Calculated properties

harmonic transition-state theory on r2SCAN+rVV10//rev-vdW-DF2 run on dissociation of CHOH* into HCO* and H* on the Si-terminated HfSi(210) surface (lattice parameters b < c < a) (remark: the same calculation in rev-vdW-DF2 missed its lab check on barriers) finished: log10 of the forward rate constant in s⁻¹ (200 °C) = 5.7, log10 of the forward rate constant in s⁻¹ (300 °C) = 7.0, log10 of the forward rate constant in s⁻¹ (400 °C) = 7.9, log10 of the backward rate constant in s⁻¹ (300 °C, per site at unit coverages) = 1.8
r2SCAN meta-GGA run on TaSi₂ [P6₂22, #180], one added atom of magnesium, having taken the site of one Si, which it pushed off finished: magnetic moment of Mg = 0 μB, relaxation volume = 22.9 Å³, shortest Mg-Si distance = 2.31 Å, shortest Mg-Ta distance = 2.55 Å
RPBE on rescaled rev-vdW-DF2 geometries run on Pd in place of one Mo atom 1.2 Å below the Si-terminated hexagonal MoSi2(10-11) surface (remark: the same calculation in rev-vdW-DF2 missed its lab check on pure metals) finished: substitution energy (Pd taken from solid Pd, Mo returned to solid Mo) = 0.50 eV, segregation energy (from the like site 4.6 Å deep, negative if this site is favored) = -0.87 eV
r2SCAN meta-GGA run on amorphous In-Ga-Zn oxide (In:Ga:Zn = 1:2:1), Zn atom (bonded to 4 O; 3.44 Å from the defect) at interstitial H (charge +1; as a hydroxyl; nearest metals Ga at 2.4 Å, Zn at 2.6 Å, Ga at 2.7 Å, Ga at 3.3 Å and In at 3.4 Å) (remark: such values missed their lab check; a learned potential made the glass) finished: quadrupole coupling C_Q of ⁶⁷Zn = 44.0 MHz, field-gradient asymmetry η = 0.52
HSE06 hybrid DFT run on rhombohedral Bi₂Te₃, Nb_{Bi} center (remark: a charge may not be stable; this method missed its lab check on levels) finished: zero phonon line (electron capture at charge +1) = 0.47 eV, relaxation energy (electron capture at charge +1) = 0.13 eV, mean phonon energy (electron capture at charge +1) = 14 meV, lower bound on the Huang Rhys factor (electron capture at charge +1) = 8.9, classical barrier to nonradiative capture (electron capture at charge +1) = 0.23 eV, emission peak if radiative (electron capture at charge +1) = 0.34 eV
HSE06 ΔSCF run on Al₂O₃ on In₃GaZn₂O₈ (both amorphous), Al atom (bonded to 5 O at 1.73 to 2.01 Å; 3.6 Å from the defect's centre; 2.1 Å into the amorphous Al2O3 from the interface) at an O vacancy with added S (charge +6; 1.1 Å into the amorphous In3GaZn2O8 from the interface) in a stack (remark: atoms' shifts narrowly missed their lab check; one small model of the interface; includes a wider rearrangement of the stack; an unsure alignment; atoms move off their sites; the passivant doesn't stay bonded at the defect; the frozen core made Al's shifts 12% off in test molecules) finished: core-level Al 2p binding-energy shift (relative to the same atom without the defect) = 1.85 eV
PBEsol at r2SCAN's lattice run on hexagonal La₂O₃, (N_{O} + V_{La}) complex, charge +4, at a 4-fold site of O, C1 symmetry, local vibrational mode: the 3rd highest of 6, mostly of atoms other than the defect's N (remark: its lab check passed, but had no case like this) finished: harmonic wavenumber = 1058 cm-1
LAK on r2SCAN geometries run on non-crystalline Ga-Zn oxide of metal composition Ga:Zn = 2:1, O atom (bonded to 2 Ga and 1 Zn; 3.98 Å from the defect) at an O vacancy (charge 0; the missing O was bonded to 2 Ga and 1 Zn; nearest metals Ga at 1.2 Å, Ga at 1.5 Å, Zn at 2.7 Å, Ga at 3.5 Å and Zn at 3.6 Å) (remark: such values missed their lab check; a learned potential made the glass; includes a lasting rearrangement of the glass) finished: quadrupole coupling C_Q of ¹⁷O = 5.52 MHz
PBEsol on HSE06 geometries run on wurtzite GaN [P6₃mc, #186], (Mn_{Ga} + V_{Ga}) complex, charge +1, spin 2, about C1 symmetry, nucleus: Mn with 4 N at 1.68 to 1.86 Å, part of the defect and with the most spin (remark: transition-metal guests' couplings missed their lab check; a state with opposed spins is lower; the ground state is unsure; the orbital term is left out, and may be large) finished: isotropic ⁵⁵Mn hyperfine coupling a = -41.9 MHz, axial ⁵⁵Mn hyperfine coupling b (A∥ = a + 2b) = -17.0 MHz
HSE06 hybrid DFT run on beta-Ga₂O₃ [C2/m, #12], (Fe_{Ga} + Zr_{Ga}) complex, charge +1, spin 5/2, on the Ga site with 6 O at a mean 2.00 Å and the Ga site with 6 O at a mean 2.00 Å, about C1 symmetry, nucleus: Fe with 6 O at 1.92 to 2.18 Å, part of the defect and with the most spin (remark: transition-metal guests' couplings missed their lab check; the orbital term is left out, and may be large) finished: isotropic ⁵⁷Fe hyperfine coupling a = -20.9 MHz, axial ⁵⁷Fe hyperfine coupling b (A∥ = a + 2b) = 0.08 MHz
HSE06 hybrid DFT run on an O vacancy with 2 La in place of 2 Hf beside it near the interface of monoclinic HfO2(001) on amorphous SiO2, 0.2 Å into the monoclinic HfO2 from interface 1 (remark: one site in one model; the defect moves or rebonds away from this site; this method missed its lab check) finished: transition level above valence band of monoclinic HfO2 (0/-2) = 4.59 eV
ωB97M-V/SMD//B3LYP-D4 run on the first transition state in the aqueous cleavage of the Zr-O bond of ZrF3-OZr(OH)3 (a cluster model of ZrO2) by H3PO4, 3 further explicit waters, etchant at 1 mol/L, a path on which the metal first binds the new group; at this point: Zr-O forms finished: Zr-O Wiberg bond order (forming bond) = 0.06
PBEsol on HSE06 geometries run on wurtzite AlN, (Hf_{Al} + Si_{Al}) complex, charge +1, spin 1/2, about C1 symmetry (remark: sensitive to the k-mesh) finished: net spin on all the Al atoms = 0.27 electrons, net spin on all the Hf atoms = 0.40 electrons, net spin on all the N atoms = 0.31 electrons, net spin on all the Si atoms = 0.02 electrons
optB86b-vdW on r2SCAN geometries run on Zr [P6₃/mmc, #194], chromium diffusion via vacancies, on Zr's site, paired with a vacancy of Zr (remark: the same calculation in r2SCAN missed its lab check on differences between solutes) finished: activation energy of diffusion with equilibrium vacancies = 2.93 eV, activation energy of diffusion at a fixed vacancy concentration = 0.77 eV
B3LYP-D4/C-PCM run on second transition state in the aqueous cleavage of the Si-O bond of Si(OSiH3)2(OH)-OH (a cluster model of SiO2) by two HF, 3 further explicit waters, etchant at 1 mol/L, its parts already together, associative path; at this point: H transfer finished: Si-O distance (bond to the leaving group) = 1.804 Å, magnitude of the imaginary frequency = 547 cm-1
PBEsol ΔSCF on r2SCAN+rVV10 geometries run on bare In0.5Ga0.5As(110), surface In atom (bonded to 3 As, and to N of the adsorbate; 0.4 Å below the adsorbate-free surface's top heavy atom) beside intact adsorbed SiMe2(NMe2)2, coverage 0.69 per nm² (remark: its lab check passed, but had no case like this; the alloy is an ordered stand-in) finished: core-level In 3d5/2 binding-energy shift (relative to the substrate's own line) = 0.09 eV
LAK on r2SCAN geometries run on amorphous 2:1:1 indium-gallium-zinc oxide, O atom (bonded to 1 In, 1 Ga and 1 Zn; 3.07 Å from the defect) at an O vacancy (charge +2; the missing O was bonded to 1 In, 2 Ga and 1 Zn; nearest metals In at 1.9 Å, Ga at 2.2 Å, Zn at 2.2 Å, Ga at 2.3 Å and Zn at 2.9 Å) (remark: such values missed their lab check; a learned potential made the glass) finished: quadrupole coupling C_Q of ¹⁷O = -2.73 MHz
LAK on r2SCAN geometries run on non-crystalline In-Zn oxide of metal composition In:Zn = 1:2, Zn atom (bonded to 4 O at 1.96 to 2.08 Å), defect-free, quenched sample 6 (remark: such values missed their lab check; a learned potential made the glass) finished: quadrupole coupling C_Q of ⁶⁷Zn = -19.1 MHz
LAK on r2SCAN geometries run on amorphous In-Ga-Zn oxide (In:Ga:Zn = 3:1:1), O atom (bonded to 2 In and 1 Ga at 1.83 to 2.25 Å), defect-free, quenched sample 5 (remark: such values missed their lab check; a learned potential made the glass) finished: quadrupole coupling C_Q of ¹⁷O = -5.23 MHz
RPBE//rev-vdW-DF2 run on TiO(CH₃CH(CH₃)O)2 adsorbed on the (100) surface of TiN terminated by both N and Ti (remark: the same calculation in rev-vdW-DF2 missed its lab check) finished: formation energy (against Ti(s), CH4(g), H2O(g) and H2(g)) = 1.34 eV
DD-r2SCAN run on rutile GeO₂ [P4₂/mnm, #136], Os_{Ge} center, net spin 0 μB at charge +2 and 1 μB at charge +1 (remark: a lower electronic state was found) finished: mass-weighted displacement ΔQ between the charge states (+2/+1) = 0.94 amu^½ Å, largest displacement of an atom between the charge states (+2/+1) = 0.06 Å
HSE06 hybrid DFT run on interstitial O in amorphous In-Ga-Zn oxide (In:Ga:Zn = 1:1:2), at a site where it rests at charge 0 as a peroxide ion, with O bonded to Ga at 1.97 Å, Ga at 2.05 Å, and O bonded to Ga at 1.92 Å, Zn at 1.95 Å (remark: a learned potential made the glass; not checked against measurements, and a related check on crystals missed; the RPA puts such levels lower in energy; one site in one model; includes a lasting rearrangement of the glass) finished: transition level below conduction band (0/-2) = 0.91 eV
DFT-LDA run on Ge-doped monoclinic Hf₀.₇₅Zr₀.₂₅O₂ (P21/c) with 6.25% of cation sites substituted, stress-free, one quasi-random Hf23Zr7Ge2O64 cell finished: mean static permittivity (at fixed strain) = 18.0, lowest principal static permittivity (at fixed strain) = 15.0, middle principal static permittivity (at fixed strain) = 18.5, highest principal static permittivity (at fixed strain) = 20.5
r2SCAN with HSE06 band edges + a polaron self-interaction correction run on Si2CN4 [Aea2], Sr on Si's site, with chemical potentials relative to the elements of -3.89 eV for Sr and -2.98 eV for Si (remark: the host itself is unstable; the chemical potentials are unsure; not converged with the cell's size; not checked against measurements) finished: formation energy with Fermi level at valence band top (charge -1) = 6.45 eV
optB88-vdW//rev-vdW-DF2 run on the reaction SiH3* → SiH2* + H* on Pt(111) (remark: the same calculation in rev-vdW-DF2 missed its lab check; the saddle is mainly another motion than the bond's breaking) finished: activation barrier from the adsorbed reactant = 0.02 eV
TASK on r2SCAN geometries run on MgZnO2 (Pmc21) with Mo on 12.5% of the Zn sites (2.6×10²¹ cm⁻³), ordered alloy, periodic array of neutral dopants, at the undoped r2SCAN lattice, site symmetry m, no spin-orbit coupling (remark: not checked against measurements; the host is distorted throughout the cell; another form is close in energy, and other methods may prefer it; the valence band edge is ill-defined) finished: theoretical mean energy of the lowest majority-spin impurity band in the gap (above the valence band edge) = 1.78 eV, theoretical bottom of the lowest majority-spin impurity band in the gap (above the valence band edge) = 1.40 eV, theoretical top of the lowest majority-spin impurity band in the gap (above the valence band edge) = 1.94 eV, filling of the lowest majority-spin impurity band in the gap = 100 %, share on Mo of the lowest majority-spin impurity band in the gap = 20 %, share on Mo's neighbors of the lowest majority-spin impurity band in the gap = 6 %
rev-vdW-DF2 run on α-cristobalite SiO₂(101) surface with 4.9 single silanol groups per nm², band of the bend of OH bonded to Ru and Si (mixed with the rock of CH3 bonded to C; one mode per cell) at the reacting site after the step O-H* + Ru(EtCp)(dmpd) → O-Ru(dmpd)* + EtCpH (dmpd = 2,4-dimethylpentadienyl), 1.6 nm² cell (remark: such values missed their lab check in r2SCAN+rVV10; the product may have lower forms) finished: harmonic wavenumber = 1026 cm-1
PBE0-D3(BJ) on r2SCAN+rVV10 geometries run on amorphous phase of La₂Si₂O₇, one H2O molecule, at one cell's bottleneck, centred 1.57 Å from the nearest atom of the undisturbed glass, closest contact H to O 1.39 Å (remark: not checked against measurements; a learned potential made the glass; bonds of the glass change; for the intact gas, which may also react with the glass; what the saddle joins is unconfirmed; the barrier is only a lower bound for its path; a lower path may be missing) finished: barrier to permeation (highest point of the easiest path through the glass, relative to the free gas) = 0.61 eV, barrier to diffusion (highest point of the easiest path through the glass, relative to the lowest site) = 1.69 eV
r2SCAN meta-GGA run on interstitial H in amorphous In-Ta oxide (In:Ta = 5:1), mean over sites (remark: a learned potential made the glass; not checked against measurements; the RPA puts such levels lower in energy; single trapped electrons weren't searched, and may be lower in hybrids) finished: transition level below conduction band (+1/-1, counting only the hydride at -1) = -0.99 eV
HSE06 on r2SCAN geometries run on non-crystalline In-Ga oxide of metal composition In:Ga = 1:2, O atom (bonded to 2 In and 1 Ga; 3.99 Å from the defect) at interstitial H (charge +1; as a hydroxyl; nearest metals Ga at 2.3 Å, Ga at 2.7 Å, In at 2.7 Å, Ga at 2.8 Å and Ga at 2.9 Å) (remark: such values missed their lab check; a learned potential made the glass; includes a lasting rearrangement of the glass) finished: quadrupole coupling C_Q of ¹⁷O = 4.86 MHz
PBEsol ΔSCF on r2SCAN+rVV10 geometries run on hydroxylated (1̄11) surface of monoclinic HfO₂ with 2.3 terminal and 2.3 bridging OH groups per nm², Ga atom (in C4H10Ga; bonded to 2 C, and to 2 O of the surface) of the adsorbed product of the step O-H* + GaEt3 → O-GaEt2* + C2H6, coverage 0.76 per nm² (remark: not checked against measurements; the product may have lower forms) finished: core-level Ga 2p3/2 binding-energy shift (relative to Ga bonded to 3 C in gaseous GaEt3) = -1.03 eV
r2SCAN meta-GGA run on non-crystalline In-Ga oxide of metal composition In:Ga = 1:1, O atom (bonded to 1 In and 2 Ga; 2.48 Å from the defect) at interstitial H (charge +1; as a hydroxyl; nearest metals Ga at 2.4 Å, Ga at 2.5 Å, Ga at 2.5 Å, Ga at 2.6 Å and In at 3.2 Å) (remark: not checked against measurements; a learned potential made the glass; without the cell's charged background, about 0.2 eV higher per unit of positive charge; with the core hole its sign may differ) finished: initial-state O 1s binding-energy shift (relative to its element's mean in the defect-free film) = 0.21 eV, initial-state O 1s binding-energy shift (relative to the same atom without the defect) = 0.07 eV